According to rev-vdW-DF2, further H atom added to Ir(211) with an existing H coverage of 9.1 atoms nm⁻² (1.09 nm² cell) has a total net Bader charge summed over the adsorbate atoms of -0.13 e, a ΔWF on adsorption of -0.03 eV and a harmonic ν_max of the adsorbate of 1390 cm-1.